Simulation summary

Formula  Symmetry  Theory  Result
(BrF₄)(AsF₆)  P1̄  r²SCAN+rVV10  dNN(As–F) 1.70 angstrom; dNN(Br–F) 1.70 angstrom
Ba₂SbO₂SI  P2₁/m  r²SCAN+rVV10  dNN(Sb–O) 1.95 angstrom; dNN(Sb–S) 2.43 angstrom; dNN(Ba–O) 2.64 angstrom; dNN(Ba–I) 3.62 angstrom
C₁₈H₁₀Cl₂N₂O₂  P1̄  r²SCAN+rVV10  dNN(H–N) 1.03 angstrom; dNN(C–H) 1.08 angstrom; dNN(C–O) 1.24 angstrom; shortest C–C bond length 1.38 angstrom; dNN(C–N) 1.38 angstrom; dNN(C–Cl) 1.74 angstrom
Yb₈Ge₃Sb₅  I4/mmm  r²SCAN+rVV10  shortest Ge–Ge bond length 2.52 angstrom; dNN(Yb–Ge) 2.89 angstrom; dNN(Yb–Sb) 3.00 angstrom; shortest Sb–Sb bond length 3.28 angstrom
SnNbS₂  P6̄m2  r²SCAN  dNN(Nb–S) 2.48 angstrom; dNN(Sn–S) 3.25 angstrom
Pd2CuAg  P4/mmm  r²SCAN  dNN(Pd–Ag) 2.75 angstrom; dNN(Pd–Cu) 2.75 angstrom
Tl₃TeF  Pm3̄m  r²SCAN+rVV10  dNN(Tl–F) 2.62 angstrom; dNN(Tl–Te) 3.70 angstrom
Sc3Fe7B2  R-3m  r²SCAN  dNN(Fe–B) 2.08 angstrom; shortest Fe–Fe bond length 2.49 angstrom; dNN(Sc–B) 2.88 angstrom; dNN(Sc–Fe) 2.91 angstrom